Computed values

Ti$_3$S$_5$Se (R3) by HSE06+D3(BJ) => elastic constant C33 64.49 GPa, elastic constant C44 23.67 GPa, Poisson's ratio (Hill average) 0.185